DFT-PBEsol gives the Bi_Ni defect in La2NiPtO6 (space group C2/m) (1 in every 4 substituted) (remark: not the ground state) a total magnetization of the cell of 5 Bohr magnetons and a largest on-site spin moment of 1.380 Bohr magnetons.
HISS gives the (0 1 0) sigma-nickel diphosphate surface (space group P21/c) (film thickness 14.7 Å) (remark: not the ground state) a largest on-site spin moment of 1.808 Bohr magnetons.
DFT-HSE06 predicts that a neutral H interstitial in Mg3Ga (space group P-6m2) (48-atom cell) (remark: doubtful) has a density of states within about 0.4 eV of the Fermi energy of 0.352 states/eV per atom.
DFT-r2SCAN gives In substituting for Ag in Ni3AgCu4 (space group Pmm2) (1 in 4) an energy of substitution of -0.60 eV.
DFT-PBEsol predicts that La4N2SSe2 (space group C2/m) has a shear sound speed (polycrystalline) of 2.186 km/s and an elastic Debye temperature θD of 253.7 K.
DFT-r2SCAN gives the (1 0 0) SrCrMn2F8 surface (space group Cmmm) (film thickness 7.0 Å) (remark: not the ground state) an avg. NN distance rNN of 2.061 angstrom, a height difference between the highest and lowest nuclei in the film of 6.532 angstrom and a min. internuclear distance of 1.921 angstrom.
CHGNet 0.3.0 (machine-learned potential) gives the (1 1 0) FeBi2F8 surface (space group C2/m) (film thickness 11.5 Å) a surface formation energy of 0.40 J m-2.
PBEsol+DMFT gives the Pb_Ni defect in nickel (1 in every 27 substituted) a maximum dynamically screened moment of a d shell in the paramagnetic state of 0.333 Bohr magnetons and a largest instantaneous d-shell magnetic moment of 1.045 Bohr magnetons.
rev-vdW-DF2 gives Pt3Ga (space group I4/mcm) a density of states within about 0.2 eV of the Fermi energy of 0.540 states/eV per atom.
BLYP gives the (0 1 0) PtPdIn surface (space group C2/m) (film thickness 8.2 Å) a density of states within about 0.2 eV of the Fermi energy of 0.448 states/eV per atom.
DFT-HSE06 gives the Sr_Ba defect (6-fold site) in Ba3MoO6 (space group P21/c) (1 in every 12 substituted) a mean dopant-site bond length (CN = 6) of 2.436 angstrom and a relative change in mean atomic volume of -3.051 %.
DFT-r2SCAN gives the V_Mo× defect (site 4 of 5) in Mo12PtSi3 (space group Pmmm) (cell size N_atoms = 32) a density of states within about 0.4 eV of the Fermi energy of 0.603 states/eV per atom.
r2SCAN+SOC predicts that the K_Ba defect in Ba3Mg4Zn4 (space group I-42m) (1 in every 9 substituted) has a density of states within about 0.4 eV of the Fermi energy of 0.756 states/eV per atom.
TPSS gives HfGe3Si2N8 (space group R3m) a calculated largest spacing between adjacent energy levels near the Fermi level of 1.948 eV and a calculated E_gap (HOMO-LUMO) of 1.948 eV.
TM gives the C_O defect (4-fold site) in high-pressure clinoenstatite (magnesium metasilicate) (space group C2/c) (1 in every 24 substituted) a total magnetization of the cell of 2 Bohr magnetons and a largest on-site spin moment of 0.790 Bohr magnetons.
PET-OMat-S (machine-learned potential) gives GdCu2Ge2 (space group I4/mmm) (remark: without LO-TO splitting) a highest Γ-point phonon frequency of 251 cm⁻¹.